Calculated properties

Task: estimate the r2SCAN+rVV10 result for the etch step SF6(g) → F (on 1 Ti) + SF5 (on 1 O) (SF6 breaking its S-F bond) on bare rutile TiO2(110) (1.15 nm² cell) (remark: its electronic state is in doubt; sensitive to the slab's thickness; the saddle may be that of another motion).
Answer: interatomic F-S distance in the activated complex (bond cleaved by the reaction) 2.90 angstrom and minimum possible magnitude of the TS imaginary frequency 27 cm⁻¹